{"formula": "amorphous In-Ga-Zn oxide (In:Ga:Zn = 1:1:2)", "case": "O atom (bonded to 1 In, 1 Ga and 2 Zn; 2.44 Å from the defect) at interstitial H (charge -1; as H on metal; nearest metals Ga at 1.7 Å, Zn at 2.2 Å, In at 2.2 Å, Zn at 2.8 Å and In at 3.1 Å)", "xc": "r2SCAN", "remark": "such values missed their lab check; a learned potential made the glass; usually not the lowest form at this charge", "C_Q(¹⁷O) [MHz]": -1.79, "EFG tensor asymmetry": 0.62}
{"formula": "a-InGaZnO (In:Ga:Zn = 3:1:1)", "case": "O atom (bonded to 2 In and 2 Zn; to 2 In and 1 Zn without the defect; 2.63 Å from the defect) at an O vacancy holding one H (charge -1; as H on metal; the missing O was bonded to 2 In and 2 Zn; nearest metals Zn at 1.7 Å, In at 2.2 Å, Zn at 2.3 Å, In at 2.6 Å and Zn at 3.7 Å)", "xc": "HSE06 on r²SCAN geometries", "remark": "such values missed their lab check; a learned potential made the glass; it may ionize in a larger cell; metals trap two of the electrons, and in HSE06 such forms are almost never as stable as charge +1", "C_Q(¹⁷O) [MHz]": 2.86}
{"formula": "amorphous Ga-Zn-O with Ga:Zn = 5:1", "case": "O atom (bonded to 3 Ga; 2.43 Å from the defect) at an O vacancy holding one H (charge +1; as H on metal; the missing O was bonded to 3 Ga; nearest metals Ga at 1.7 Å, Ga at 2.3 Å, Ga at 2.5 Å, Ga at 2.9 Å and Ga at 3.3 Å)", "xc": "HSE06 on r²SCAN geometries", "remark": "such values missed their lab check; a learned potential made the glass; the sign means little, as η is near 1", "C_Q(¹⁷O) [MHz]": 5.16}
{"formula": "amorphous In-Ga-O with In:Ga = 1:2", "case": "O atom (bonded to 2 In and 2 Ga; 3.86 Å from the defect) at interstitial H (charge +1; as a hydroxyl; nearest metals Ga at 2.2 Å, Ga at 2.4 Å, Ga at 2.7 Å, Ga at 2.7 Å and Ga at 2.8 Å)", "xc": "r2SCAN", "remark": "such values missed their lab check; a learned potential made the glass; includes a lasting rearrangement of the glass", "C_Q(¹⁷O) [MHz]": -2.62, "EFG tensor asymmetry": 0.56}
{"formula": "a-InGaZnO (In:Ga:Zn = 3:2:1)", "case": "O atom (bonded to 3 In at 2.03 to 2.07 Å), non-defective cell, melt-quench realization 4", "xc": "LAK on r²SCAN geometries", "remark": "such values missed their lab check; a learned potential made the glass", "C_Q(¹⁷O) [MHz]": 5.02}
{"formula": "a-InGaZnO (In:Ga:Zn = 2:1:2)", "case": "O atom (bonded to 2 In, 1 Ga and 1 Zn; 2.88 Å from the defect) at interstitial H (charge +1; as a hydroxyl; nearest metals In at 2.5 Å, In at 2.5 Å, In at 2.7 Å, Zn at 3.0 Å and In at 3.3 Å)", "xc": "HSE06 on r²SCAN geometries", "remark": "such values missed their lab check; a learned potential made the glass", "C_Q(¹⁷O) [MHz]": -2.68}
{"formula": "a-InGaZnO (In:Ga:Zn = 2:1:3)", "case": "O atom (bonded to 1 In and 3 Zn; to 4 Zn without the defect; 3.55 Å from the defect) at an O vacancy (charge +2; the missing O was bonded to 1 Ga and 2 Zn; nearest metals Zn at 2.0 Å, Ga at 2.4 Å, Zn at 2.7 Å, Zn at 2.8 Å and Ga at 3.3 Å)", "xc": "r2SCAN", "remark": "such values missed their lab check; a learned potential made the glass; includes a lasting rearrangement of the glass", "C_Q(¹⁷O) [MHz]": 3.18, "EFG tensor asymmetry": 0.70}
{"formula": "amorphous In-Ga oxide (In:Ga = 1:1)", "case": "O atom (bonded to 2 In and 1 Ga; 3.42 Å from the defect) at an O vacancy (charge 0; the missing O was bonded to 3 Ga; nearest metals Ga at 1.4 Å, Ga at 1.9 Å, Ga at 2.3 Å, In at 3.4 Å and Ga at 3.7 Å)", "xc": "r2SCAN", "remark": "such values missed their lab check; a learned potential made the glass", "C_Q(¹⁷O) [MHz]": 5.87, "EFG tensor asymmetry": 0.30}